{"formula": "MgSc3O", "sg": "Pm-3m", "case": "+3% shear strain between [110] and [001]", "xc": "PBEsol", "remark": "without LO-TO splitting", "highest-frequency Γ mode without LO–TO splitting [cm⁻¹]": 421}
{"formula": "MgHgS2", "sg": "I-42d, #122", "xc": "PBEsol", "E_form [eV atom⁻¹]": -0.81}
{"formula": "RuPd2NiGe2", "sg": "P-4m2, #115", "case": "[001] axis strained uniaxially by +1.5%", "xc": "LDA", "density of states within about 0.2 eV of the Fermi energy [states/eV per atom]": 0.783}
{"formula": "MgCdAg2Sc2Te6", "sg": "P1", "xc": "PBEsol", "remark": "doubtful", "average electron effective mass [m_0]": 0.89}
{"formula": "Nb2Co3Pd", "sg": "C2, #5", "xc": "PBEsol", "mean Pd–neighbor distance (12 nearest neighbors) [angstrom]": 2.665, "mean Co–neighbor distance (12 nearest neighbors) [angstrom]": 2.654}
{"formula": "CdZn3S4", "sg": "R3m", "xc": "HSE06", "volume [Å3/atom]": 21.3}
{"formula": "InFeB2O6", "sg": "R-3, #148", "case": "[11-20] axis strained uniaxially by +2%", "xc": "PBEsol+U", "remark": "not the ground state", "magnetization M [μB per atom]": 0.50}
{"formula": "La3Tl2Zn", "sg": "P-3m1, #164", "xc": "r²SCAN", "E_form [eV atom⁻¹]": -0.46}
{"formula": "monoclinic HfO2", "sg": "P21/c", "case": "-3.6% uniaxial strain along [100]", "xc": "PBEsol", "computed energy band gap [eV]": 3.99, "measured": "unstrained HfO2 (monoclinic, P21/c): band gap 6.0 eV (approximate)"}
{"formula": "HgBe7S5Se3", "sg": "P3m1, #156", "xc": "PET-OMat-S+D3(BJ) (machine-learned potential)", "volume [Å3/atom]": 16.2}
{"formula": "CsRbOsO2F4", "sg": "Cm", "case": "-3% biaxial strain in the (001) plane", "xc": "SevenNet-l3i5 (machine-learned potential)", "strain energy per atom [meV/atom]": 4.064, "mean in-plane stress (negative in compression) [GPa]": -1.153}
{"formula": "SrMg2H6", "sg": "P4/mmm, #123", "case": "pressure: 4 GPa", "xc": "r²SCAN", "wavenumber of the lowest-lying optical phonon at the Brillouin zone centre (negative if imaginary) [cm⁻¹]": 176.9, "mean electronic dielectric constant ε∞": 3.455, "isotropically averaged refractive index n(λ → ∞)": 1.859, "birefringence Δn (ne − no)": -0.098}